Calculated properties

N3 Ta1 Th1 (Pnma) by HSE06 -> total magnetic moment per atom 0.0 μB/atom
LiMn2F7 (C2/c) by r²SCAN+U (remark: the magnetic order is undecided) -> total magnetic moment per atom 0.8 μB/atom
Cu1 Mg4 (C2/m) by OFR2 -> total magnetic moment per atom 0.0 μB/atom
Ag1 In4 Sr1 (Cmcm) by r²SCAN+rVV10 -> total magnetic moment per atom 0.0 μB/atom
Be15 Mn1 S16 (I-43m) by r2SCAN (remark: the magnetic order is undecided) -> total magnetic moment per atom 0.2 μB/atom
Ge4 Lu1 Zr5 (P4/m) by r2SCAN (remark: the magnetic order is undecided) -> total magnetic moment per atom 0.1 μB/atom
In24GaAl7P32 (P-43m) by r²SCANh -> total magnetic moment per atom 0.0 μB/atom
Er2 Mg1 S4 (Fd-3m) by r²SCAN+rVV10 (remark: 4f moments left out) -> total magnetic moment per atom 0.0 μB/atom
Ge1 O8 Sr6 (Fm-3m) by r2SCAN -> total magnetic moment per atom 0.0 μB/atom
Au1 Ga1 Li1 (P-6m2) by r2SCAN -> total magnetic moment per atom 0.0 μB/atom
Ag4 Se4 Si1 (I-4) by r2SCAN -> total magnetic moment per atom 0.0 μB/atom
In2TiO5 (Pnma) by HSEsol -> total magnetic moment per atom 0.0 μB/atom
C7 Ga8 Zr1 (R-3m) by r2SCAN -> total magnetic moment per atom 0.0 μB/atom
As4 Sc8 Se3 (C2/m) by r2SCAN -> total magnetic moment per atom 0.0 μB/atom
InAlO2 (R-3m) by HSE06 -> total magnetic moment per atom 0.0 μB/atom
Li2 O2 Pd1 (Immm) by r2SCAN -> total magnetic moment per atom 0.0 μB/atom
Se3 Si1 Tl2 (P-1) by r²SCAN+rVV10 -> total magnetic moment per atom 0.0 μB/atom
Al7 In1 La7 O24 V1 (P1) by r²SCANh (remark: the magnetic order is undecided) -> total magnetic moment per atom 0.1 μB/atom
Mg1 Nb1 Pt2 (I4/mmm) by r2SCAN -> total magnetic moment per atom 0.2 μB/atom
Al2 Ir1 O6 (P4_2/mnm) by r2SCAN -> total magnetic moment per atom 0.0 μB/atom
Ti3RhC2 (P63/mmc) by r2SCAN -> total magnetic moment per atom 0.0 μB/atom
Cu1 S8 Zr4 (F-43m) by r2SCAN -> total magnetic moment per atom 0.0 μB/atom
Cs1 Se4 Tb1 (P4/nbm) by r2SCAN (remark: 4f moments left out) -> total magnetic moment per atom 0.0 μB/atom
CaZn2Se3 (Cc) by r²SCAN+rVV10 -> total magnetic moment per atom 0.0 μB/atom
Al4 As4 Se1 Zn1 (R3m) by r2SCAN -> total magnetic moment per atom 0.0 μB/atom
Cu3 O1 P1 Se3 (Cm) by HSE06 -> total magnetic moment per atom 0.0 μB/atom
Hf2 N4 Ti3 (P-3m1) by r²SCAN+rVV10 -> total magnetic moment per atom 0.0 μB/atom
As1 Li1 Sr1 (Pnma) by r2SCAN -> total magnetic moment per atom 0.0 μB/atom
In1 P1 S4 (I-4) by r2SCAN -> total magnetic moment per atom 0.0 μB/atom
ordered Mg1.5Hg0.5Au (P4/mmm) by r2SCAN -> total magnetic moment per atom 0.0 μB/atom
NaAg16Cu7P8S32 (I-4) by r²SCANh -> total magnetic moment per atom 0.0 μB/atom
Mn3 Pt1 (P6_3/mmc) by r2SCAN -> total magnetic moment per atom 0.9 μB/atom